Computed values

## H6CoN2Cl2 (space group Imma, orthorhombic), neutral antisite N on the Cl sublattice, supercell of 44 atoms
GGA-PBEsol results
net magnetic moment of the simulation cell (spin only): 4.001 μB
maximum local spin moment: 0.959 μB

## MnCr2TaO8 (space group Cmmm, orthorhombic)
r2SCAN+rVV10 results
remark: not the ground state
calculated band gap: 0.00 eV

## (0001) Mn3Ni surface (space group P6_3/mmc, hexagonal), thickness t = 5.9 Å
r²SCAN results
E_surf: 1.39 J/m²

## (10-10) MgScPt surface (space group P-62m, hexagonal), thickness t = 12.3 Å
HSE03 results
remark: doubtful: it includes the strain energy of another functional's geometry
E_surf: 1.28 J/m²

## MgCN2 (magnesium cyanamide) (space group P6_3/mmc, hexagonal), (11-20) surface plane, thickness t = 4.9 Å
PET-OMAD-S (machine-learned potential) results
E_surf: 0.83 J/m²

## Sr2AgPdNi7Au (space group P-6m2)
PBEsol+SOC results
calculated band gap: 0.00 eV

## (101) V3Mo2Ru surface (space group P4/mmm, tetragonal), thickness t = 11.4 Å
GGA-PBEsol results
work function φ: 3.89 eV

## SrPtCuGa2 (space group P4/nmm, tetragonal)
GGA-PBEsol results
near-Fermi-level density of states (DOS, window half-width ≈ 0.4 eV): 0.465 states/eV per atom

## ScGa4AlN6 (space group P3m1, trigonal), neutral antisite Sc on the Ga sublattice (site 1 of 4), relative to the pure elements, supercell of 36 atoms
PET-OMat-S (machine-learned potential) results
energy of formation: -2.02 eV

## GaSnTe (space group R-3m, rhombohedral)
r2SCAN+D3(BJ) results
lattice parameter a: 4.297 Å
c-axis lattice parameter: 36.26 Å
crystal density: 5.430 g/cm³
mean nearest-neighbor separation: 2.650 Å
average layer spacing d_avg: 12.09 Å

## (100) TiMoVO6 surface (space group P4_2nm, tetragonal), thickness t = 9.4 Å
HSE results
remark: doubtful: this k-mesh is coarse for a metal
conduction band minimum below the vacuum level: 5.34 eV

## MgRuNiGa (space group F-43m), neutral Mg-on-Ga antisite, 32-atom cell
GGA-PBEsol results
near-Fermi-level density of states (DOS, window half-width ≈ 0.4 eV): 0.511 states/eV per atom